hydroxylated monoclinic HfO2(001) surface (7.6 bridging OH/nm²), surface Hf atom (bonded to 6 O, and to Cl of the adsorbate; 1.1 Å below the adsorbate-free surface's top heavy atom) beside intact adsorbed AlCl3, surface coverage 0.95 nm⁻² | r2SCAN+rVV10 (remark: at best metastable, as a reacted form is lower) | d_min(Hf–O) 2.05 Å | largest bond length d(Hf–O) 2.21 Å | distance from surface Hf to the bonded Cl atom of the adsorbate 2.89 Å